According to r²SCAN, tetragonal FeNiAs (space group P4/nmm, no. 129) has a reflectivity for light of wavelength 450 nm of 51 %, a reflectivity for light of wavelength 550 nm of 52 %, a reflectivity for light of wavelength 633 nm of 55 % and a reflectivity for light of wavelength 650 nm of 54 %. At the r²SCAN level, hexagonal Hf4AuC2As (space group P-6m2, no. 187) shows a reflectivity for light of wavelength 450 nm of 36 %, a reflectivity for light of wavelength 550 nm of 37 %, a reflectivity for light of wavelength 633 nm of 44 % and a reflectivity for light of wavelength 650 nm of 49 %. At the r²SCAN+rVV10 level, hexagonal La2Al2I (space group P63/mmc, no. 194) shows a reflectivity for light of wavelength 450 nm of 39 %, a reflectivity for light of wavelength 550 nm of 44 %, a reflectivity for light of wavelength 633 nm of 47 % and a reflectivity for light of wavelength 650 nm of 48 %. According to r²SCAN, tetragonal Y5Rh2Ge (space group I4/mcm, no. 140) has a reflectivity for light of wavelength 450 nm of 49 %, a reflectivity for light of wavelength 550 nm of 48 %, a reflectivity for light of wavelength 633 nm of 52 % and a reflectivity for light of wavelength 650 nm of 53 %.